Simulation summary

When Ca2NBr [R-3m] is calculated with DFT-HSE06, the computed minimum direct band gap is 3.55 eV and the computed Eg (with SOC) is 3.54 eV.

When monoclinic Ge₂SiSe₆ [C2/c] is calculated with r2SCAN+rVV10, the hydrogenic donor binding energy is 110.4 meV, the aB* of a hydrogen-like donor is 6.7 Å and the static permittivity εs in the screened Coulomb potential of a point charge is 9.6.